Formula, Symmetry, Case, Functional, Remark, Result
intermetallic CaTiIrAl, "P-42m, #111", -, PET-OMAD-S (machine-learned potential), -, G_Hill 41.15 GPa; Young's modulus (Voigt–Reuss–Hill average) 110.5 GPa; ω_max(Γ) of the simulation cell 367.8 cm-1; energy relative to the F-43m ordering 47.86 meV/atom; Poisson's ratio (Hill) 0.342; longitudinal sound speed in the polycrystalline material 4.730 km s⁻¹
HfSi5N8, I-4, +2% biaxial strain in the (001) plane, B3PW91, -, theoretical band-gap energy 5.10 eV
intermetallic Rh2NiAl4, "R-3m, #166", -, LDA, -, electronic DOS in a window of about ±0.2 eV centered on the Fermi energy 0.294 states/eV per atom
In5AlP5Sb, P3m1, -, GFN1-xTB (tight binding), without LO-TO splitting, top zone-centre optical mode 375 cm-1